Simulation summary

orthorhombic Sc₂HfS₄ (space group Cmmm, no. 65), neutral sulfur monovacancy (4-fold site), 28-atom cell by DFT (r2SCAN) => mean radial shift ⟨Δr⟩ of the defect's first neighbours (negative if inward) -0.024 angstrom, largest displacement of a host atom 0.093 angstrom
trigonal ordered HgS₀.₅Se₀.₅ (space group P3m1, no. 156), neutral sulfur on the selenium site, 36-atom cell by DFT (r2SCAN) => mean radial shift ⟨Δr⟩ of the defect's first neighbours (negative if inward) -0.086 angstrom, largest displacement of a host atom 0.118 angstrom
Ti6CN2O3 (space group P-1), neutral N vacancy, 36-atom cell by DFT (r2SCAN) => mean radial shift ⟨Δr⟩ of the defect's first neighbours (negative if inward) -0.018 angstrom, largest displacement of a host atom 0.102 angstrom
Pd3Cu3Sn2 (space group Pmm2), neutral Pd-on-Cu antisite (site 1 of 2), 32-atom cell by DFT (r2SCAN) => mean radial shift ⟨Δr⟩ of the defect's first neighbours (negative if inward) 0.033 angstrom, largest displacement of a host atom 0.091 angstrom
InGa2As2Sb (space group Cm), neutral In vacancy, 36-atom cell by DFT (r2SCAN) => mean radial shift ⟨Δr⟩ of the defect's first neighbours (negative if inward) -0.253 angstrom, largest displacement of a host atom 0.301 angstrom
orthorhombic Ti₄MoSi₃ (space group Cmmm, no. 65), neutral titanium monovacancy, 32-atom cell by DFT (r2SCAN) => mean radial shift ⟨Δr⟩ of the defect's first neighbours (negative if inward) -0.036 angstrom, largest displacement of a host atom 0.258 angstrom
In12SnBi3 (space group P4/mmm), neutral Sn-on-Bi antisite (site 1 of 2), 32-atom cell by DFT (PBEsol) => mean radial shift ⟨Δr⟩ of the defect's first neighbours (negative if inward) -0.035 angstrom, largest displacement of a host atom 0.060 angstrom
hexagonal Ba₅Al₅Si (space group P-6m2, no. 187), neutral barium monovacancy (16-fold site), 44-atom cell by DFT (r2SCAN) => mean radial shift ⟨Δr⟩ of the defect's first neighbours (negative if inward) -0.031 angstrom, largest displacement of a host atom 0.289 angstrom
NbRuFePt (space group Pmmm), neutral Ru-on-Nb antisite, 32-atom cell by DFT (r2SCAN) => mean radial shift ⟨Δr⟩ of the defect's first neighbours (negative if inward) -0.035 angstrom, largest displacement of a host atom 0.084 angstrom
tetragonal strontium orthogermanate (space group I4/mmm, no. 139), neutral strontium monovacancy, 35-atom cell by DFT (PBEsol) => mean radial shift ⟨Δr⟩ of the defect's first neighbours (negative if inward) 0.114 angstrom, largest displacement of a host atom 0.158 angstrom
hexagonal Zr₄InC₂Se (space group P-6m2, no. 187), neutral zirconium monovacancy (site 2 of 2), 32-atom cell by DFT (r2SCAN) => mean radial shift ⟨Δr⟩ of the defect's first neighbours (negative if inward) 0.141 angstrom, largest displacement of a host atom 0.142 angstrom
hexagonal V₄ZnC₂S (space group P-6m2, no. 187), neutral zinc monovacancy, 32-atom cell by DFT (r2SCAN) => mean radial shift ⟨Δr⟩ of the defect's first neighbours (negative if inward) -0.007 angstrom, largest displacement of a host atom 0.044 angstrom
trigonal Zr₅TiN₆ (space group P-3m1, no. 164), neutral nitrogen monovacancy (site 2 of 3), 36-atom cell by DFT (r2SCAN) => mean radial shift ⟨Δr⟩ of the defect's first neighbours (negative if inward) 0.097 angstrom, largest displacement of a host atom 0.152 angstrom
triclinic Co₃Cu₃Al₈ (space group P-1, no. 2), neutral copper on the aluminum site (site 1 of 4), 28-atom cell by DFT (r2SCAN) => mean radial shift ⟨Δr⟩ of the defect's first neighbours (negative if inward) -0.021 angstrom, largest displacement of a host atom 0.114 angstrom
rhombohedral Zr₂V₃W (space group R-3m, no. 166), neutral zirconium monovacancy, 24-atom cell by DFT (r2SCAN) => mean radial shift ⟨Δr⟩ of the defect's first neighbours (negative if inward) 0.063 angstrom, largest displacement of a host atom 0.126 angstrom
orthorhombic Cr₃Ni₅ (space group Cmmm, no. 65), neutral nickel monovacancy (site 1 of 3), 32-atom cell by DFT (r2SCAN) (remark: doubtful) => mean radial shift ⟨Δr⟩ of the defect's first neighbours (negative if inward) -0.025 angstrom, largest displacement of a host atom 0.230 angstrom